Computed values

With r²SCAN, we obtain for AgIn3La6Se14 (space group P3) a V/N of 27.4 Å³/atom. With r2SCAN+rVV10, we obtain for Al2AsSb (space group I-42d) a computed VBM–CBM gap of 1.51 eV. Calculations on CdS2Zn (space group I-42d) with HSE06+D3 yield a formation energy from the elements of -0.85 eV/atom. With HSE, we obtain for Ca3O8Ta2 (space group I41/a) a computed VBM–CBM gap of 5.86 eV. Calculations on the (100) surface of InSi2P (space group P21/m) with r2SCAN+rVV10 yield a surface energy of 0.85 J/m2. Calculations on AlHf6N4 (space group P63/mmc) with r²SCAN yield a shear modulus of 147 GPa and an elastic modulus of 357 GPa. Calculations on Hf3Lu4O12 (space group P-1) with PBE0 yield a computed VBM–CBM gap of 6.84 eV. Calculations on the (107) facet of CuHfZr (space group I4mm) with r²SCAN yield a surface energy of 1.96 J/m2. With r2SCAN+rVV10, we obtain for Zn5OS4 (space group I-4) a D_calc of 4.47 g/cc, an energy relative to competing phases of 39 meV atom⁻¹ and a cohesive energy (E_coh) of 3.43 eV/atom. Calculations on BiCa3SrTe3 (space group Pm-3m) with r²SCAN yield an ω_log (r2SCAN) of 7.4 meV and a twice the first moment of the Eliashberg function α²F(ω) in r2SCAN of 48 meV². Calculations on BiLa3O3Se3 (space group R-3m) with HSE yield a computed VBM–CBM gap of 1.80 eV. Calculations on MgTe (space group R-3m) (temperature: 900, bands: hse06, carriers: electrons, doping: 19) with r2SCAN's bands fitted to HSE06's (with spin-orbit coupling) yield a band gap used in the calculation (HSE06 with spin-orbit coupling) of 1.45 eV. Calculations on In3Se4 (space group R-3m) with r2SCAN with the coupling to phonons yield an electronic specific heat coefficient γ calculated with r2SCAN of 3.92 mJ/(mol K²). Calculations on 2H-Te2V with r2SCAN+D4 yield a net magnetic moment μ of 0.00 μB per atom. With r²SCAN, we obtain for Si3As4 (space group C2/m) a shear modulus of 23 GPa and an elastic modulus of 53 GPa. Experimentally, O2Si (amorphous, vitreous silica) has a static permittivity of 3.8 (293 K). With r²SCAN, we obtain for O2Si (space group Cc) a static k value of 3.8.